Computed values

ωB97X-D3(BJ) run on gaseous SbCl2(OtBu)⁻, doublet, anion of: (tert-butoxo)dichloroantimony finished: distance between the central Sb atom and a coordinating Cl atom = 2.608 angstrom, interatomic distance d(Sb-O) = 1.953 angstrom, Cl–Sb–Cl angle = 164 degrees, Cl-Sb-O bond angle = 89 degrees